Calculated properties

crystal; symmetry; system; functional; remark; result
Sc7AlN8; C2/m; -2.4% uniaxial strain along [100]; PBEsol; -; "strain energy 7.740 meV/atom; uniaxial stress (tension positive) -9.642 GPa"
TaNbAs2P2; Cm; +1% uniaxial strain along [001]; PBEsol; -; "strain energy 1.180 meV/atom; uniaxial stress (tension positive) 2.318 GPa"
Y2ScGaN4; R-3m; -1.5% uniaxial strain along [1-100]; SevenNet-0+D3(BJ) (machine-learned potential); -; "strain energy 1.605 meV/atom; uniaxial stress (tension positive) -2.760 GPa"
HfZrN2; P4/mmm; -0.5% uniaxial strain along [110]; SevenNet-l3i5 (machine-learned potential); -; "strain energy 0.408 meV/atom; uniaxial stress (tension positive) -2.192 GPa"
TaNbP4; Cm; +1.2% uniaxial strain along [100]; PBEsol; -; "strain energy 2.332 meV/atom; uniaxial stress (tension positive) 4.137 GPa"
Ti4Nb3Al9; P4/mmm; -3% biaxial strain in the (001) plane, other dimensions held; PET-OMAD-S (machine-learned potential); -; "strain energy 24.33 meV/atom; mean in-plane stress (negative in compression) -8.567 GPa"
Na6S5O; P31m; -1% biaxial strain in the (0001) plane; PBEsol; -; "strain energy 0.978 meV/atom; mean in-plane stress (negative in compression) -0.687 GPa"
Al4PAs2Sb; Pm; -0.75% biaxial strain in the (010) plane; PBEsol; -; "strain energy 1.199 meV/atom; mean in-plane stress (negative in compression) -1.041 GPa"
wurtzite ZnS; P6_3mc; -3.6% uniaxial strain along [11-20], other dimensions held; PET-OMAD-S (machine-learned potential); -; "strain energy 10.27 meV/atom; uniaxial stress (tension positive) -4.819 GPa"
FeLa2BiO6; R-3; -1.6% uniaxial strain along [1-100]; MACE-MPA-0 (machine-learned potential); -; "strain energy 1.329 meV/atom; uniaxial stress (tension positive) -1.749 GPa"
BiCoS3; P4mm; -1% uniaxial strain along [001]; LDA; doubtful; strain energy 0.410 meV/atom
Pb6SeTe5; P-3m1; +1% uniaxial strain along [11-20]; GFN1-xTB (tight binding); -; "strain energy 0.487 meV/atom; uniaxial stress (tension positive) 0.529 GPa"
GaN; -; +3% biaxial strain in the (11-20) plane; GFN1-xTB (tight binding); -; "strain energy 13.85 meV/atom; mean in-plane stress (negative in compression) 5.478 GPa"
Ga2ScAlO6; P1; +0.5% biaxial strain in the (100) plane; PET-OMAD-S+D3(BJ) (machine-learned potential); -; "strain energy 0.371 meV/atom; mean in-plane stress (negative in compression) 1.101 GPa"
GeGaSbTe4; -; sheet, +2.4% biaxial strain in its plane; PBE; -; "strain energy 7.562 meV/atom; mean normal membrane stress (tension positive) 2.271 N/m"
Mg3Cd5; P3m1; -1.5% uniaxial strain along [1-100]; PBEsol; doubtful; strain energy 0.327 meV/atom
CdSnO3; C2/m; -2% biaxial strain in the (001) plane; PBE; -; "strain energy 5.524 meV/atom; mean in-plane stress (negative in compression) -2.931 GPa"
SnBiSbTe4; -; sheet, +3% uniaxial strain in its plane, at right angles to a shortest lattice vector; PET-OMat-S (machine-learned potential); -; "strain energy 3.558 meV/atom; uniaxial stress (tension positive) 1.577 N/m"
Ba3Ti2SnO9; Amm2; +1.6% uniaxial strain along [001]; SevenNet-l3i5 (machine-learned potential); -; "strain energy 1.855 meV/atom; uniaxial stress (tension positive) 2.602 GPa"
Sc5AlN6; C2/m; -1.5% biaxial strain in the (001) plane, other dimensions held; PET-OMat-S (machine-learned potential); -; "strain energy 8.048 meV/atom; mean in-plane stress (negative in compression) -8.074 GPa"
InGa3As4; Amm2; +4.5% biaxial strain in the (001) plane; SevenNet-0 (machine-learned potential); -; "strain energy 21.45 meV/atom; mean in-plane stress (negative in compression) 2.976 GPa"
4H-SiC; P6_3mc; +2.4% biaxial strain in the (0001) plane; Tersoff (force field); -; "strain energy 20.94 meV/atom; mean in-plane stress (negative in compression) 13.22 GPa"
Co2Cu; P-3m1; +2% biaxial strain in the (0001) plane, other dimensions held; PBEsol; doubtful; strain energy 12.45 meV/atom
Zn2GeSiN4; P2_1; +1% biaxial strain in the (001) plane, other dimensions held; PBE; -; "strain energy 2.908 meV/atom; mean in-plane stress (negative in compression) 4.056 GPa"